Simulation summary

RuCu₄Al₂ intermetallic [I4mm, No. 107] / HISS / calculated VBM–CBM gap 0.0 eV
PrCd₂ intermetallic, (101̄0)-oriented slab, approx. thickness 9 Å, In instead of the outermost Cd / DFT (PBEsol) / total magnetic moment per atom 0.8 Bohr magnetons per atom
strontium gold silicide SrAuSi [P6̄m2, No. 187], Pb substituting for Si, 1 in every 8 substituted / r2SCAN+SOC / substitutional energy 0.3 eV
Nb2B3 [Cmcm] / HSEsol+SOC / N(E) within ~0.4 eV of E_F 0.240 states/eV per atom
lanthanum manganese gallium germanide La₃MnGa₃Ge₂ [P6̄2m, No. 189], (101̄0) face, thickness t = 18.7 Å / WC (remark: not the ground state; doubtful: it includes the strain energy of another functional's geometry) / surface energy 1.1 J/m^2
calcium cadmium iodide CaCdI₄ [C2/m, No. 12], freestanding sheet, N = 2 layers / DFT-LDA / ionization potential (IP) 6.7 eV
Sc₆TeO₁₂ (101̄1) [R3̄, No. 148], thickness t = 11.8 Å / N12-SX / calculated VBM–CBM gap 4.8 eV
Li₂In₄Bi₂SeS₃ [C2, No. 5] / DFT (PBEsol) / bulk modulus B_0 34 GPa
SrMgAg intermetallic [P4/nmm, No. 129], (100) face, thickness t = 11.3 Å / r2SCAN+SOC / N(E) within ~0.2 eV of E_F 0.591 states/eV per atom
tantalum molybdenum oxide TaMoO₄ [Cmmm, No. 65], (100) face, thickness t = 10.4 Å / HISS / calculated VBM–CBM gap 0.0 eV
Sr₂AsCl [R3̄m, No. 166] / DFT (PBEsol) / bulk modulus B_0 31 GPa
H₆PNO₄ [I4̄2d, No. 122], Ge substituting for P, 1 in every 4 substituted / rSCAN / total spin magnetic moment of the cell 1 μB
Cs₂GeCl₅Br [I4mm, No. 107] / HISS / m_e* 0.65 m₀
GaAlBi₂ intermetallic [R3m, No. 160], (112̄0) face, thickness t = 6.7 Å / DFT-LDA / N(E) within ~0.2 eV of E_F 0.119 states/eV per atom
Sc₄Pt₂AgZn intermetallic [R3̄m, No. 166], (112̄0) face, thickness t = 11.6 Å / HISS (remark: doubtful: it includes the strain energy of another functional's geometry) / surface energy 1.3 J/m^2
copper phosphide CuP₂ [P2₁/c, No. 14], neutral Cu-on-P antisite (5-fold site), 24-atom host supercell, Cu-rich regime / DFT-LDA / E_form 1.9 eV